compound, space group, method, formation energy per atom [eV atom⁻¹]
Na3SbSe4, #215, r2SCAN+rVV10, -0.8
GdZnI5, #2, r2SCAN+rVV10, -1.2
YMg3As3, #160, r2SCAN+rVV10, -1.0
Si3N2H3Cl7, #8, r2SCAN+D4, -1.1
Rb3Sb2, #127, r2SCAN+rVV10, -0.5
Sr2NiTaO6, #148, r2SCAN+U, -2.8
Ca2Ru3Rh3B4, #191, r2SCAN meta-GGA, -0.5
CaAlH5, C2/c, r2SCAN meta-GGA, -0.3